DFT results

## amorphous gallium zinc oxide with an atomic Ga:Zn ratio of 5:1, O atom (bonded to 2 Ga and 1 Zn; to 3 Ga and 1 Zn without the defect; 3.68 Å from the defect) at interstitial H (charge -1; as a hydroxyl; nearest metals Ga at 2.3 Å, Ga at 2.6 Å, Ga at 2.7 Å, Zn at 3.0 Å and Ga at 3.2 Å)
r²SCAN results
remark: not checked against measurements; a learned potential made the glass; metals trap two of the electrons; includes a lasting rearrangement of the glass; without the cell's charged background, about 0.2 eV higher per unit of positive charge; with the core hole its sign may differ
initial-state O 1s binding-energy shift (relative to its element's mean in the defect-free film): -0.12 eV
initial-state O 1s binding-energy shift (relative to the same atom without the defect): 0.04 eV

## bare rutile TiO2(110), reaction Ti(OiPr)4* + 4 H* (on O) → Ti vacancy holding 4 H + Ti(OiPr)4(g) at a top Ti atom (originally bonded to 5 O), 1.15 nm² cell
RPBE//r2SCAN+rVV10 results
remark: not checked against measurements; a state may be metastable; crowded by its periodic images; sensitive to the slab's thickness
desorption energy of the etch product: -0.69 eV

## Mo(110)/m-HfO2(010)/Mo(110) stack with 5.6 extra O atoms per nm², O atom (bonded to 4 Hf at 2.12 to 2.21 Å; 2.6 Å from the defect's centre; 4.2 Å into the monoclinic HfO2(010) from the electrode's outer plane) at N on O's site (4.5 Å into the monoclinic HfO2(010) from the electrode's outer plane) in a stack
LAK ΔSCF on r2SCAN geometries results
remark: atoms' shifts narrowly missed their lab check; one small model of the interface; the oxide's binding energies are probably too high
core-level O 1s binding energy (from the Fermi level, calibrated to one measured line): 531.11 eV

## gas-phase reaction Hf(CH3O)3Cp + cyclo[NHSiH2NHSiH2] → Hf(NHSiH2NHSiH2OCH3)(CH3O)2Cp, second reactant: a molecular model of a silazane ring of two Si; surface modeled: silicon nitride
ωB97X-D3(BJ) results
remark: the new group bends back onto the metal, which a surface may not allow; a structure keeps a stray imaginary mode
reaction entropy at 298 K and 1 bar: -210.2 J/(mol K)
zero-point contribution to the reaction enthalpy: 13.8 kJ/mol

## unfunctionalized RuAl(110), ordered monolayer of the carboxylic acid C7H6O2 (R-COOH → RCOO* + ½ H2, R = phenyl)
optB88-vdW on rev-vdW-DF2 geometries results
remark: this kind of calculation missed its lab check; r2SCAN+rVV10's magnetism here may be an artefact; at one density or more, a carboxylate has bent over, and binds through its carbon too; at one density or more, a ring has leant over, and binds through its carbons
packing density with the lowest energy per molecule (out of 3.19 and 3.99): 3.99 molecules/nm²

## β-Si3N4(0001) functionalized with 6.0 NH2 and 6.0 NH per square nanometer, reaction B-N-H* + AlCl3 → B-N-AlCl2* + HCl (next cycle's ligand exchange; following N-H* + BCl3 → N-BCl2* + HCl and then N-BCl2* + NH3 → N-BCl(NH2)* + HCl and then N-BCl(NH2)* + NH3 → N-B(NH2)2* + HCl; the grafted B is bonded to one NH of the surface), 1.50 nm² surface cell
rev-vdW-DF2//r2SCAN+rVV10 results
remark: r2SCAN+rVV10 missed its lab check on barriers
activation barrier (from the adsorbed state): 0.76 eV
transition-state energy (relative to the separated reactants): -1.29 eV
reverse barrier (from the adsorbed products): 0.03 eV
overall barrier (largest rise from any state to a later one, desorption included): 1.17 eV

## amorphous Ta2O5, reaction Ta-O + HCl → Ta-Cl + H-O of one molecule with one Ta-O bond, at one 1.9 Å bond picked as typical, with the attacked Ta bonded to 6 O, and the leaving O to 2 Ta at an angle of 141° to the bond
r2SCAN+rVV10 results
remark: this method missed its lab check on reaction energies; a learned potential made the glass; other bonds change too; the search is unsure in glasses with a metal; the molecule splits at another bond first; the attacked bond doesn't fully break
free energy of reaction (each gas at 1 bar, 25 °C): 1.62 eV
free energy of reaction (each gas at 1 bar, 400 °C): 2.24 eV
free energy of reaction (each gas at 1 bar, 900 °C): 3.05 eV

## single Re atom on free-standing monolayer 1H-MoTe2 with a single Mo vacancy
r2SCAN+rVV10 results
remark: this method missed its lab check
binding energy (at its deepest site, against the free atom, positive if bound): 10.25 eV
energy relative to the free atom (at the transition state for passing through): -3.91 eV
energy relative to bulk Re (at its deepest site): -2.29 eV
energy relative to bulk Re (at the transition state for passing through): 4.05 eV
energy relative to an adatom on the pristine sheet (at its deepest site): -8.76 eV
energy relative to an adatom on the pristine sheet (at the transition state for passing through): -2.43 eV

## H-covered GaN(000-1), reaction Zn(C2H5)2(g) + H* → ZnC2H5* + C2H6(g) (exchange with a surface group; the molecule's C atom bonds to the surface group's H atom, and the rest of the molecule stays on the surface) at a surface N atom, H on three top atoms in four, 1.05 nm² cell
r2SCAN+rVV10 results
remark: not checked against measurements
adsorption energy before reaction (negative if bound): -1.24 eV
reaction energy (from the separated reactants to the separated products): -0.92 eV
reaction energy (from the separated reactants to the adsorbed products, before desorption): -1.21 eV
desorption energy of the gaseous product: 0.29 eV

## dissociation of adsorbed SiH2I2 into adsorbed SiH2I and I on the Si/Ti-terminated Ti5Si3(0001) surface
RPBE//rev-vdW-DF2 results
remark: the program warned about an electronic state; it probably has a faster way to split
energy of the transition state relative to the gas-phase reactant: -1.62 eV

## silicon on the carbon site near the interface of nitrided SiO2 on 4H-SiC(11-20), distance to interface 2: 6.8 Å, within 4H-SiC, site coordination: 4 Si
HSE results
remark: one site in one model; this method missed its lab check
effective correlation energy U (charge +1): 0.43 eV

## tantalum mononitride in Fm-3m, #225, free-standing 0.44 nm thick (100) film, 2-atomic-layer-thick film
RPBE on rescaled r2SCAN geometries results
remark: not checked against measurements
excess energy over the bulk crystal (0 K): 0.219 eV/atom
excess energy per nominal surface area (0 K): 0.71 J/m²

## 6-fold site of α-AlF3(01-12), ligand transfer F* + AlCl(CH3)2 → Cl* + AlF(CH3)2, which hands Cl to a top Al atom (originally bonded to 6 F; already with 1 Cl in place of as many F), surface unit cell of 1.92 nm²
HSE06-D3(BJ)//r2SCAN+rVV10 results
remark: not checked against measurements; the ligand ends on another atom
reaction energy (from the separated reactants to the separated products): 0.10 eV

## reaction Ru(dmpd)2* + H* → Ru(dmpd)* + Hdmpd* on Ru(0001), Hdmpd: 2,4-dimethyl-1,3-pentadiene, dmpd: 2,4-dimethylpentadienyl
r2SCAN+rVV10//rev-vdW-DF2 results
remark: this method puts whole depositions too far uphill
reaction energy (each species adsorbed separately): -2.69 eV

## gas-phase dissociative electron attachment e⁻ + Hf(OMe)4(PMe3) → Hf(OMe)3(PMe3)⁻ (as loosely held pieces) + OCH3
B2GP-PLYP-D3(BJ)//ωB97X-D3(BJ) results
remark: not checked against measurements
thermochemical threshold energy at 0 K: 5.11 eV

## rhenium in P6_3/mmc, #194, free-standing 0.64 nm diameter [2-1-10] nanowire, 6 atoms per unit cell, T = 300 K, transport along the wire axis
RPBE on rescaled r2SCAN geometries results
remark: not checked against measurements
ballistic conductance (Fermi level shifted by -0.2 eV): 5.19 G₀
ballistic conductance (Fermi level shifted by -0.1 eV): 5.02 G₀
ballistic conductance (Fermi level shifted by +0.1 eV): 5.42 G₀
ballistic conductance (Fermi level shifted by +0.2 eV): 5.06 G₀

## ordered Hf0.5Zr0.5O2 in Pc, #7, Sc_Hf-H_i, polar orthorhombic phase, Hf and Zr in alternate (001) planes, charge -1, spin 1/2, about C1 symmetry, nucleus: Zr with 7 O at 2.05 to 2.25 Å, 3.54 Å from the atom with the most spin
r2SCAN on HSE06 geometries results
remark: this charge is never the stable one
net spin on the atom (in its Voronoi cell): 0.020 electrons

## 4H-SiC(0001) with one F on each top Si atom, etch step (*C)3SiF + F(g) → (*C)2SiF2 + *C• (F• breaking the Si-C back bond, from the Si side), surface unit cell of 0.98 nm²
transition-state theory on r2SCAN+rVV10 results
remark: this method missed its lab check on barriers; on the hexagonally stacked one of this polytype's two terraces; semilocal DFT tends to lower or remove radicals' barriers
log10 of the rate of crossing the barrier in s⁻¹ (from the gas at 1 Torr, per free site, 25 °C): -1.6
log10 of the rate of crossing the barrier in s⁻¹ (from the gas at 1 Torr, per free site, 250 °C): 0.7
log10 of the rate of crossing the barrier in s⁻¹ (from the gas at 1 Torr, per free site, 600 °C): 2.0

## H(ads) on Rh(211) predosed with H to 11.2 atoms per nm², 1.07 nm² surface supercell
RPBE//rev-vdW-DF2 results
remark: the same calculation in rev-vdW-DF2 missed its lab check on clean surfaces
formation energy (against H2(g)): -0.29 eV
change in adsorption energy from the clean surface (positive if weaker): 0.14 eV

## InSb (110) surface, otherwise clean, reaction PH3(g) + Cl* → PH2* + HCl(g) (exchange with a surface group; the molecule's H atom bonds to the surface group's Cl atom, and the rest of the molecule stays on the surface) at a surface In atom, adjacent Sb-H group, surface supercell of 1.80 nm²
r2SCAN+rVV10 results
remark: not checked against measurements; the barrier may be largely the molecule's release from another site; the saddle may be that of another motion
activation barrier (from the adsorbed state): 1.29 eV
transition-state energy (relative to the separated reactants): 0.45 eV
reverse barrier (from the adsorbed products): 0.04 eV
overall barrier (largest rise from any state to a later one, desorption included): 1.83 eV

## elementary step CH3CH2I* → C2H5* + I* on O-covered Mo(110) with 10.7 preadsorbed O atoms per nm², 1.12 nm² surface supercell
harmonic transition-state theory on optB88-vdW//rev-vdW-DF2 results
remark: the same calculation in rev-vdW-DF2 missed its lab check on clean surfaces' barriers; the layer has a lower arrangement that the search missed; the barrier may be too high, as the path starts above the reactants' lowest state; the layer rearranges into a higher form than its reference, and a lower one may exist; any barrier to entering the layer is left out
log10 of the reaction probability per collision from the gas (300 °C, if the layer doesn't block it): -0.3

## low-k organosilicate glass (SiCOH) with a 1:3 CH3:Si ratio (Si30C10O55H30 supercell), reaction Si-O + HBr → Si-Br + H-O of one molecule with one Si-O bond, state: before adding the molecule, site: one bond picked for low ETS, r = 1.62 Å, attacked Si coordination: 4 O, leaving O coordination: 2 Si at 122° to the bond
r2SCAN+rVV10 results
remark: the glass is a bond-switching model
Bader charge of the attacked Si: 3.26 e
Bader charge of the leaving O: -1.63 e

## vacancy on a Se site near the interface of amorphous Al2O3 on monolayer WSe2, 1.6 Å into the monolayer WSe2 from interface 1, at a site bonded to 3 W, Fermi level at the VBM of monolayer WSe2, against trigonal Se
HSE06+D3(BJ) results
remark: one site in one model; not checked against measurements
formation energy (charge -1): 4.95 eV

## α-cristobalite SiO2(101) with 4.9 single silanols per nm², reaction Y-O-H* + LaCp3 → Y-O-La(C5H5)2* + CpH (next cycle's ligand exchange; following O-H* + YCp3 → O-Y(C5H5)2* + CpH and then O-Y(C5H5)2* + H2O → O-Y(C5H5)(OH)* + CpH and then O-Y(C5H5)(OH)* + H2O → O-Y(OH)2* + CpH; the grafted Y is bonded to three O and one OH of the surface), 1.63 nm² cell
r2SCAN+rVV10 results
remark: a surface group had already gained or lost an atom, unlike in the equation; the starting fragment isn't quite the equation's
length of the new La-O bond in the product: 2.09 Å